| formula | space group | method | bulk modulus B [GPa] | measured |
|---|---|---|---|---|
| Li4ZnCd3P4 | P-43m | PBE | 56 | - |
| CsCl-type CsBr | Pm-3m | PET-OMAD-S (machine-learned potential) | 15 | bulk modulus 15.9 GPa (single crystal, 260 K, from single-crystal elastic constants) |
| Pt5Au3Ag2 | P1 | EAM (force field) | 206 | - |
| zinc-blende InSb | F-43m | PET-OMAD-S (machine-learned potential) | 49 | bulk modulus 47 GPa (zincblende) |
| Sr2TiPbO6 | P4mm | SevenNet-0 (machine-learned potential) | 82 | - |
| Ir<sub>2</sub>PdNiSiGe<sub>3</sub> | Pm | MACE-MPA-0 (machine-learned potential) | 152 | - |
| Hg2Zn3S4Se | Imm2 | PET-MAD-S 1.6 (machine-learned potential) | 64 | - |
| CuPd<sub>3</sub> | Pm-3m | PBE | 161 | - |
| CuNi<sub>3</sub>Zn<sub>4</sub> | I4/mmm | PET-OMat-S (machine-learned potential) | 140 | - |
| MnFe2Co | Imma | MACE-MPA-0 (machine-learned potential) | 162 | - |
| Ta<sub>3</sub>WMo<sub>2</sub> | Amm2 | EAM (force field) | 235 | - |
| Ba<sub>2</sub>SrCl<sub>6</sub> | P-62m | MACE-MPA-0 (machine-learned potential) | 33 | - |
| HfNbN2 | P-6m2 | PET-MAD-S 1.6 (machine-learned potential) | 238 | - |
| Mn<sub>3</sub>Fe | Pm-3m | PBEsol | 315 | - |
| GaBAl<sub>2</sub>As<sub>2</sub>Sb<sub>2</sub> | Cm | PET-OMat-S (machine-learned potential) | 62 | - |
| MgZnO<sub>2</sub> | Pmc2<sub>1</sub> | PBE | 122 | - |
| CdHgSeTe | P3m1 | PET-OMat-S (machine-learned potential) | 37 | - |
| Mg<sub>2</sub>CdZn<sub>3</sub>O<sub>6</sub> | Cm | SevenNet-l3i5 (machine-learned potential) | 116 | - |
| gray As | - | PET-OMAD-S+D3(BJ) (machine-learned potential) | 71 | bulk modulus 59 GPa |
| Mn<sub>3</sub>ReNi<sub>8</sub>In<sub>4</sub> | Pm-3m | SevenNet-l3i5 (machine-learned potential) | 142 | - |
| InGaSeTe | P3m1 | MACE-MPA-0+D3(BJ) (machine-learned potential) | 30 | - |
| In<sub>2</sub>Ga<sub>2</sub>AlAs<sub>5</sub> | R3m | SevenNet-0 (machine-learned potential) | 51 | - |
| Sc<sub>2</sub>TaNbO<sub>8</sub> | P2 | MACE-MPA-0 (machine-learned potential) | 162 | - |
| ThSe2S | Pm | rVV10 | 33 | - |